amorphous HfSiO4, reaction Hf-O + H2O → Hf-OH + H-O of one molecule with one Hf-O bond, at one 2.01 Å bond picked for a low transition state, with the attacked Hf bonded to 6 O, and the leaving O to 1 Si and 1 Hf at an angle of 103° to the bond, in the product; r2SCAN+rVV10 (remark: a learned potential made the glass; other bonds change too; the attacked bond doesn't fully break); atoms-in-molecules (AIM) charge on the Hf undergoing attack 2.64 e; leaving O Bader charge -1.47 e; q_Bader(O of the molecule) -1.31 e; Bader charge of the transferred hydrogen 0.70 e
monoclinic HfO₂, Br_O, O site with 3 Hf ligands, mean bond length 2.08 Å, net spin moment 0 μB when the charge is +5 and 1 μB when it is +4; HSE06 hybrid DFT (remark: it has rearranged away from the named sites; one charge is never the lowest (negative U); an unsure charge correction; the host also self-traps holes; from an extrapolated curve; such barriers missed their lab check, and real ones can be far lower); Marcus barrier for hole capture in charge state +4 0.36 eV
Cu(111)/HfAl(001) interface (fcc/CrB structure), written bottom/top, 19:6 surface unit cells matched, mismatch strain up to 1.7%, each crystal twisted by 10° from the previous one (close-packed rows); LAK + Landauer transport (remark: the same calculation in r2SCAN missed its lab check on sharp joins of pure metals; an idealized interface); Sharvin-corrected specific resistance 2.33 fΩ m²; mean electron reflection probability for incidence from the lower Cu 77.2 %; mean electron reflection probability, upper HfAl side 41.2 %; Landauer G/A 0.2539 ×10¹⁵ S/m²
hexagonal Ru (space group P6₃/mmc), interstitial C paired with Al substituting for Ru, supercell size: 96 sites; PBEsol on rescaled r2SCAN geometries (remark: not checked against measurements; the interaction reaches far, so further shells and periodic images may matter); binding energy (most stable structure identified, positive for attraction and negative for repulsion) 0.170 eV
rhombohedral MoS₂, H_S, Wyckoff site 3a, coordination number 3 with Mo ligands, mean distance 2.40 Å, each chemical potential equal to the energy per atom of the pure element; HSE06 hybrid DFT (remark: not checked against measurements); defect formation energy at mid-gap 2.53 eV; lowest-formation-energy charge state at midgap -1 e; E_form at the VBM (q = +1) 2.48 eV; E_form at the VBM (q = 0) 2.59 eV; E_form at the VBM (q = -1) 3.20 eV
InGaZnO4 (space group P2/m), Se on O's site, Ga and Zn ordered in rows, charge +3, spin 1/2, on the O site with 1 Ga and 3 In at a mean 2.15 Å, about C1 symmetry, nucleus: Ga with 4 O at 1.81 to 1.93 Å and 1 Se at 2.63 Å, 2.63 Å from the atom with the most spin; HSE06 hybrid DFT (remark: this charge is never the stable one; the isotropic part lacks core polarization); smallest-magnitude principal value of the ⁶⁹Ga hyperfine tensor -22.7 MHz; ⁶⁹Ga principal hyperfine coupling constant (second largest in magnitude) -30.4 MHz; largest-magnitude principal value of the ⁶⁹Ga hyperfine tensor -31.1 MHz
gaseous SiMe3(SMe), name: (methanethiolato)trimethylsilane; PBE0-D3(BJ)//ωB97X-D3(BJ) (remark: not checked against measurements); ionization energy without geometry relaxation 8.47 eV; ionization energy (adiabatic) 8.19 eV
a-TiO₂ slab with 4.1 surface OH per nm², reaction O-H* + Ru(tmm)(CO)3 → O-Ru(CO)3(tmm·H)* (Ru(tmm)(CO)3 = tricarbonyl(trimethylenemethane)ruthenium) at a full inhibitor layer of acetic acid (bound by AcOH + OH* → C2H3O2* + H2O; 4.1 per nm²), less one molecule per cell,, 1.46 nm² supercell, gas pressure 10 Pa; transition-state theory on ωB97M-V//r2SCAN+rVV10 (remark: not checked against measurements; one patch of a glass that a learned potential made; the product can fall back, so it assumes a further step that takes 1 s; with estimated vibrations); lg(r_net / s⁻¹) per site, competing pathways excluded, T = 150 °C -7.1; lg(r_net / s⁻¹) per site, competing pathways excluded, T = 250 °C -6.0; lg(r_net / s⁻¹) per site, competing pathways excluded, T = 350 °C -5.7